With DFT-r2SCAN, we obtain for a neutral H interstitial in WO3 (Cmcm) (32-atom cell) (remark: doubtful) a max. atomic spin moment ms of 0.808 μ_B.
With DFT-PBEsol, we obtain for the Mn-Co-Sn compound MnCoSn₂ (Fm3̄m) (remark: not the ground state) a max. atomic spin moment ms of 2.531 μ_B.
With DFT-PBEsol, we obtain for a neutral missing germanium atom in α-quartz germania (27-atom cell) (remark: doubtful) a max. atomic spin moment ms of 0.833 μ_B.
Calculations on In substituting for Cd in Mg3CdS4 (R3m) (under -1.5% of biaxial strain in the (111) plane, 1 in 4) with PBEsol+D3 yield a max. atomic spin moment ms of 0.297 μ_B.